DFT results

formula, symmetry, method, linear birefringence, refraction index, lab value
SnICl, Pnma, "r²SCAN, of the electrons alone, at long wavelengths", 0.370, 2.460, -
Sr(SeCN)2, C2/c, "r²SCAN, of the electrons alone, at long wavelengths", 0.321, 1.893, -
Cs2I3Br, C2/m, "r²SCAN, of the electrons alone, at long wavelengths", 0.631, 1.976, -
CuInGeS4, I-4, "r²SCAN, of the electrons alone, at long wavelengths", 0.083, 2.668, -
KTi3O5N, Cmcm, "r²SCAN, of the electrons alone, at long wavelengths", 0.676, 2.216, -
KTa(PO4)2, C2/m, "r²SCAN, of the electrons alone, at long wavelengths", 0.106, 1.700, -
K2MgTiO4, P2/m, "HSE06, of the electrons alone, at long wavelengths", 0.180, 1.887, -
Tl4InBrCl4, R-3m, "r²SCAN, of the electrons alone", 0.006, 2.344, -
ordered LiI0.5Br0.5, R-3m, "r²SCAN, of the electrons alone", 0.018, 1.889, -
TaCO4, Cmmm, "r²SCAN, of the electrons alone, at long wavelengths", 0.182, 1.848, -
chalcopyrite lithium indium ditelluride, I-42d, "r²SCAN, of the electrons alone, at long wavelengths", 0.079, 2.540, -
Cs3BiBr6 (cesium hexabromobismuthate(III)), P4_2/m, "r²SCAN, of the electrons alone", 0.003, 1.843, -
RbSn2Br5, I4/mcm, "r²SCAN, of the electrons alone, at long wavelengths", 0.294, 2.156, -
TlCa2AsTe4, Cm, "r²SCAN, of the electrons alone, at long wavelengths", 0.529, 3.938, -
parapierrotite (TlSb5S8), -, "r²SCAN, of the electrons alone, at long wavelengths", 0.528, 3.080, -
CaPb2Cl6, Immm, "r²SCAN, of the electrons alone", 0.003, 1.971, -
CaZr(BO3)2 (calcium zirconium borate), R-3, "r²SCAN, of the electrons alone", 0.135, 1.817, -
BaI2, P-62m, "r²SCAN, of the electrons alone", 0.031, 2.034, -
RbCaBr3 (rubidium calcium tribromide), Pm-3m, "r²SCAN, of the electrons alone, at long wavelengths", 0.000, 1.674, -
K2TeSe3, Pnma, "r²SCAN, of the electrons alone, at long wavelengths", 0.755, 2.239, -
Hg2GeTe4, I-4, "r²SCAN, of the electrons alone, at long wavelengths", 0.080, 3.640, -
HgPt4S5, C2/c, "r²SCAN, of the electrons alone, at long wavelengths", 0.596, 3.440, -
K2PtTe2, Immm, "r²SCAN, of the electrons alone, at long wavelengths", 1.144, 2.542, -
hexagonal lanthanum(III) hydroxide, -, "HSE06, of the electrons alone, at long wavelengths", 0.055, 1.730, "refractive index = 1.76 (at 589 nm, only one index listed)"
ordered Mg0.25Hg0.25Cd0.5Te, C2, "r²SCAN, of the electrons alone, at long wavelengths", 0.854, 2.949, -
Rb2KInF6, Fm-3m, "HSE06, of the electrons alone, at long wavelengths", 0.000, 1.400, -
NaTaMoO6, Cm, "r²SCAN, of the electrons alone, at long wavelengths", 0.270, 1.943, -
Na2SiO3 (disodium metasilicate), Cc, "r²SCAN, of the electrons alone, at long wavelengths", 0.023, 1.550, Na2SiO3 (Cmc21): refractive index = 1.52 (at 589 nm)
LiY3SiS7, P6_3, "r²SCAN, of the electrons alone, at long wavelengths", 0.016, 2.543, -
K2TlInTe4, I-42m, "r²SCAN, of the electrons alone", 0.594, 2.872, -
ordered TlI0.25Br0.75, Im-3m, "r²SCAN, of the electrons alone", 0.000, 2.432, -
Rb2Te2, P-62m, "r²SCAN, of the electrons alone", 0.635, 2.000, -